Calculated properties

We ran r2SCAN meta-GGA on Ca/Sn co-substituted wurtzite AlN with cation-site fractions of 12.5% Ca and 12.5% Sn (zero stress, single Al₃₆Ca₆Sn₆N₄₈ SQS, lowest-energy unconstrained switching path found, 48 f.u. reversed) (remark: not checked against measurements) and found that its polarisation switching barrier is 67.2 meV per formula unit.
We ran GGA-PBEsol on ZrO₂:(La,V) in the polar Pca2₁ phase, on 9.38% and 9.38% of cation sites respectively (zero stress, one Zr₂₆La₃V₃O₆₄ SQS supercell, coherent switching, oxygen moving across the cation planes, Pbcm pathway) (remark: not checked against measurements; the polar phase is strongly distorted) and found that its polarisation switching barrier is 95.5 meV per formula unit, its energy difference between the reversed and initial states at fixed dopant positions is 17.5 meV per formula unit and its spontaneous polarization Ps (half the switched charge along c) is 83.2 μC cm⁻².